At the r2SCAN+rVV10//rev-vdW-DF2 level, the decomposition of surface-bound HCOOH to surface-bound HCOO and H on Ru(10-15) with 5.9 coadsorbed C2H5 per nm² (1.35 nm² cell) (remark: the same calculation in rev-vdW-DF2 missed its lab check on clean surfaces' barriers; the layer has a lower arrangement that the search missed; the layer rearranges into a higher form than its reference, and a lower one may exist; the search may have missed a lower arrangement of the layer) shows an ETS(covered) − ETS(clean), both relative to the gas phase of 0.56 eV.
At the optB88-vdW//rev-vdW-DF2 level, the reaction SiH3CH3* → CH3* + SiH3* on Ru/Si-terminated CsCl-type RuSi(110) precovered with 14.4 Si per nm² (0.97 nm² cell) (remark: the same calculation in rev-vdW-DF2 missed its lab check on clean surfaces' barriers; it binds differently on the clean surface) shows an ETS(covered) − ETS(clean), both relative to the gas phase of 1.82 eV.
According to optB88-vdW//rev-vdW-DF2, the reaction SiH3CH3* → CH3* + SiH3* on Co/Si-terminated CoSi(100) precovered with 8.5 Cl per nm² (1.17 nm² cell) (remark: the same calculation in rev-vdW-DF2 missed its lab check on clean surfaces' barriers; the saddle has no imaginary mode on a rigid slab; the layer rearranges into a higher form than its reference, and a lower one may exist; it binds differently on the clean surface; the clean surface's value is doubtful) has an ETS(covered) − ETS(clean), both relative to the gas phase of 3.17 eV.
At the RPBE//rev-vdW-DF2 level, the reaction Sc(Me-amd)Cp2* → ScCp2* + Me-amd* on Al/Sc-terminated Al3Sc(111) precovered with 6.9 H per nm² (2.03 nm² cell, Me-amd: N,N'-dimethylacetamidinate) (remark: the search may have missed a lower arrangement of the layer; only an estimate, as no saddle converged; the clean surface's value is doubtful; further bonds break past the saddle; it binds differently on the clean surface) shows an ETS(covered) − ETS(clean), both relative to the gas phase of 1.00 eV.
At the r2SCAN+rVV10//rev-vdW-DF2 level, the reaction Ru(chd)(CO)3* → Ru(cyclo[CH2CHCHCHCHCH])(CO)3* + H* on Al-terminated RuAl(100) precovered with 14.9 Al per nm² (1.61 nm² cell, chd: 1,3-cyclohexadiene) (remark: the same calculation in rev-vdW-DF2 missed its lab check on clean surfaces' barriers; the layer is metastable; it binds differently on the clean surface) shows an ETS(covered) − ETS(clean), both relative to the gas phase of 0.96 eV.
At the optB88-vdW//rev-vdW-DF2 level, the reaction Ir(EtCp)(chd)* + O* → Ir(cyclo[C(CHCH3)CHCHCHCH])(chd)* + OH* on Ir(211) precovered with 7.7 O per nm² (1.82 nm² cell, chd: 1,3-cyclohexadiene) (remark: the same calculation in rev-vdW-DF2 missed its lab check on clean surfaces' barriers; the clean surface's cell may differ in width) shows an ETS(covered) − ETS(clean), both relative to the gas phase of 3.59 eV.
At the r2SCAN+rVV10//rev-vdW-DF2 level, SiH2I2* → SiH2I* + I* on Cl-precovered, Si-terminated Mo3Si(110) (8.9 Cl/nm²) (1.35 nm² cell) (remark: the same calculation in rev-vdW-DF2 missed its lab check on clean surfaces' barriers; the layer rearranges into a higher form than its reference, and a lower one may exist; it binds differently on the clean surface) shows an ETS(covered) − ETS(clean), both relative to the gas phase of 4.59 eV.
At the rev-vdW-DF2 level, the reaction CH3OH* → CH2OH* + H* on Rh(111) precovered with 1.9 (EtCp) per nm² (1.57 nm² cell) (remark: this method missed its lab check on clean surfaces' barriers; it binds differently on the clean surface; the clean surface's cell may differ in width) shows an ETS(covered) − ETS(clean), both relative to the gas phase of 0.29 eV.
At the r2SCAN+rVV10//rev-vdW-DF2 level, the reaction MoBr4* → MoBr3* + Br* on Mo(110) precovered with 10.7 CO per nm² (1.12 nm² cell) (remark: the same calculation in rev-vdW-DF2 missed its lab check on clean surfaces' barriers; the clean surface's value is doubtful; it binds differently on the clean surface) shows an ETS(covered) − ETS(clean), both relative to the gas phase of 5.25 eV.
At the optB88-vdW//rev-vdW-DF2 level, the reaction TiCpCl3* → TiCl3* + (Cp)* on Al-terminated Al3Ti(110) precovered with 17.1 Al per nm² (1.4 nm² cell) (remark: the same calculation in rev-vdW-DF2 missed its lab check on clean surfaces' barriers; the barrier may be too high, as the path starts above the reactants' lowest state; DFT didn't follow the whole path; the clean surface's value is doubtful; it binds differently on the clean surface) shows an ETS(covered) − ETS(clean), both relative to the gas phase of 0.80 eV.
At the r2SCAN+rVV10//rev-vdW-DF2 level, the reaction TiCpCl3* → TiCl3* + (Cp)* on Si-terminated C54-TiSi2(111) precovered with 3.3 (Cp) per nm² (1.82 nm² cell) (remark: the same calculation in rev-vdW-DF2 missed its lab check on clean surfaces' barriers; only an estimate, as no saddle converged; the clean surface's cell may differ in width) shows an ETS(covered) − ETS(clean), both relative to the gas phase of 1.59 eV.
At the r2SCAN+rVV10//rev-vdW-DF2 level, the reaction Si3H8* → SiH3SiH2SiH2* + H* on Si-terminated MnP-type RhSi(011) (axes b < a < c) precovered with 10.1 F per nm² (1.58 nm² cell) (remark: the same calculation in rev-vdW-DF2 missed its lab check on clean surfaces' barriers; the layer has a lower arrangement that the search missed; the surface itself rearranges; counts from the reactant's rearranged layer; may include a further rebuilding of the surface; a lower path, on which other bonds change too, may exist; the barrier may be too low, as DFT didn't follow the whole path; the clean surface was searched harder than the layer; DFT didn't follow the whole path; it binds differently on the clean surface) shows an ETS(covered) − ETS(clean), both relative to the gas phase of 0.36 eV.